DFT results

When the protonolysis reaction Ga(C₂H₅)₃(g) + HCOOH(g) → Ga(C₂H₅)₂(HCOO)(g) + C₂H₆(g) is calculated with ωB97X-D3(BJ), the length of the reacting Ga–C bond in the first reactant is 1.98 Å, the Mayer bond order of the reacting Ga-C bond in the first reactant is 1.01, the Hirshfeld charge of Ga in the first reactant is 0.50 e, the length of the reacting H–O bond in the second reactant is 0.97 Å and the H–O Mayer bond order in the second reactant (reacting bond) is 0.95.
When the transition state of the gas-phase protolysis Ga(CH3)3 + CH3OH → Ga(CH3O)(CH3)2 + CH4 (singlet path) is calculated with ωB97X-D3(BJ), the d(Ga–C) of the breaking bond is 2.22 Å, the Mayer bond index of the breaking Ga···C bond is 0.56, the d(H–O) of the breaking bond is 1.22 Å, the Mayer bond index of the breaking H···O bond is 0.45, the r(Ga–O) for the bond being formed is 2.00 Å and the Mayer bond order of the forming Ga-O bond is 0.50.
We ran ωB97X-D3(BJ) on gaseous GaMe(NH3)⁺ (doublet, cation of: ammine(methyl)gallium) and found that its gallium–carbon distance is 1.982 Å, its gallium–nitrogen distance is 2.141 Å and its angle subtended at Ga by C and N is 107 °.
We ran ωB97X-D3(BJ) on the protonolysis reaction Ga(CH₃)₃(g) + N₂H₄(g) → Ga(NH₂NH)(CH₃)₂(g) + CH₄(g) and found that its length of the reacting Ga–C bond in the first reactant is 1.97 Å, its Mayer bond order of the reacting Ga-C bond in the first reactant is 1.03, its Hirshfeld charge of Ga in the first reactant is 0.52 e, its length of the reacting H–N bond in the second reactant is 1.02 Å and its H–N Mayer bond order in the second reactant (reacting bond) is 0.99.